DFT results

Q: What does PET-OMat-S (machine-learned potential) give for Au3Ag intermetallic (Pmm2, #25) (at 4.5 gigapascals) (remark: without LO-TO splitting)?
A: The highest zone-center phonon is 158 cm-1.

Task: estimate the PET-OMat-S (machine-learned potential) result for WRuCo2 intermetallic (P4/mmm, #123).
Answer: bulk modulus 256 GPa

Task: estimate the hybrid DFT (HSE06) result for Rb2PtH4 (rubidium platinum hydride) (I4/mmm, #139) (with the lattice vectors of K2PtH4).
Answer: mean distance to the nearest neighbour 1.989 Å and mean distance from the Rb site to its 8 nearest neighbours 2.849 Å

Task: estimate the r2SCAN+D3(BJ) result for P2Se (P2_1/m, #11) ((001) biaxial strain, ε = +1.5%).
Answer: volume 21.5 Å³/atom

Task: estimate the r2SCAN+D4 result for Ga3Al2P2Sb3 (R3m, #160).
Answer: calculated smallest direct gap 0.621 eV

Q: What does DFT-LDA give for calcium indate (CaIn2O4) (P2_1/m, #11) (remark: doubtful: it includes the strain energy of another functional's geometry)?
A: The formation energy is -2.22 eV/atom.

Task: estimate the DFT (PBEsol) result for Ba2SrAu (Amm2) (remark: without LO-TO splitting).
Answer: highest zone-center phonon 97 cm-1

Q: What does PET-OMat-S (machine-learned potential) give for Mg4Mn4Si3Ge (I4mm, #107) (uniaxial [110] strain of +0.5%) (remark: not the ground state; without LO-TO splitting)?
A: The highest zone-center phonon is 358 cm-1.

Q: What does WC give for BaSr2MgO (barium strontium magnesium oxide) (P4/mmm, #123)?
A: The volume is 29.9 Å³/atom.

Q: What does vdW-DF-cx give for NaAgLiSb (sodium silver lithium antimonide) (P6_3mc, #186)?
A: The bulk modulus is 36 GPa.

Task: estimate the optB88-vdW result for LaAgGa2Al intermetallic (Imm2, #44) (remark: doubtful: it includes the strain energy of another functional's geometry).
Answer: formation energy -0.47 eV/atom

Q: What does WC give for K2AuH (potassium gold hydride) (R-3m, #166)?
A: The lowest optical phonon at the zone centre (negative if imaginary) is 77.63 cm⁻¹.

Q: What does PET-MAD-S 1.6 (machine-learned potential) give for In4NAs2Bi (P3m1)?
A: The lowest optical phonon at the zone centre (negative if imaginary) is 24.82 cm⁻¹.

Q: What does PET-MAD-S 1.6 (machine-learned potential) give for Hf2ZrZn3Al6 intermetallic (C2/m, #12)?
A: The transverse speed of sound in a polycrystal is 3.313 km/s and the elastic Debye temperature is 428.8 K.

Q: What does PET-MAD-S 1.6 (machine-learned potential) give for Mg2RhAl3 intermetallic (R-3m, #166)?
A: The elastic constant C44 is 66.27 GPa, the Poisson's ratio (Hill average) is 0.209, the longitudinal speed of sound in a polycrystal is 6.659 km/s, the transverse speed of sound in a polycrystal is 4.040 km/s and the elastic Debye temperature is 520.1 K.

Task: estimate the optB88-vdW result for Nb3VZn2C2 (niobium vanadium zinc carbide) (P3m1, #156).
Answer: density of states within about 0.2 eV of the Fermi level 0.481 states/eV per atom